Simulation summary

crystal & space group & functional & effective longitudinal optical phonon frequency [meV] \\
\hline
Al$_2$BiSb & I$\bar{4}$2d & r2SCAN+rVV10 and r2SCAN & 36 \\
As$_2$Rb$_2$Sn & Ibam & r2SCAN+rVV10 and r2SCAN & 16 \\
Sr3InP3 & Pnma & r2SCAN+rVV10 and r2SCAN & 31 \\
W3Te2Se4 & P-6m2 & r2SCAN+rVV10 and r2SCAN & 27 \\